DFT results

* (2×1) Si(001) with H termination everywhere else, band of the wag of BH2 bonded to Ge and Si (mixed with the bend of SiH bonded to B and two Si; one mode per cell) at the reacting site after the step BH3(g) → BH2* + H* (at the two atoms of one dimer (bare Si and bare Ge)), simulation cell of 2.4 nm²: rev-vdW-DF2 (remark: not checked against measurements; other bonds also changed, which the equation doesn't show; the product may have lower forms) infrared intensity per cell for polarization perpendicular to the surface 3.0 km/mol
* α-cristobalite SiO2(101) with 4.9 single silanols per nm², band of the bend of OH bonded to Hf (one mode per cell) at the reacting site after the step O-Hf(OMe)3* + H2O → O-Hf(OH)(OMe)2* + MeOH (earlier: Hf(OMe)4 monomer binds at O-H and loses OMe as MeOH), 1.6 nm² cell: DFT-PBEsol (remark: not checked against measurements; the product may have lower forms; less sure, as it couples to atoms that were held; rough, from few k-points) integrated IR absorption intensity per cell, summed over both in-plane polarisations 110 km/mol
* bare Mo(110), band of the antisymmetric W-F stretch of F bonded to Mo and W (the lower in wavenumber of 2 such; one mode per cell) at the reacting site before the step WF4* → WF3* + F* (earlier: WF6 dissociates at its bond to F, then the fragment gives F to the face), 1.1 nm² cell: DFT-PBEsol (remark: not checked against measurements) infrared intensity per cell for polarization perpendicular to the surface 0.4 km/mol
* amorphous InGaZnO4 slab bearing 6.9 OH per square nanometer of surface, band of the O-H stretch of OH bonded to Ga and In (2 modes per cell) at the reacting site before the step O-H* + O-AlCl2* → (O)2AlCl* + HCl (earlier: AlCl3 monomer binds at O-H and loses Cl as HCl), simulation cell of 1.2 nm²: DFT-PBEsol (remark: not checked against measurements; one small patch, and a learned potential made the glass; other bonds also changed, which the equation doesn't show) infrared intensity per cell for polarization perpendicular to the surface 37 km/mol